| compound | symmetry | system | functional | calculated minimum vertical band gap [eV] |
|---|---|---|---|---|
| Ga2S2Te | I41md | +3% uniaxial strain along [100] | HSE03 | 2.772 |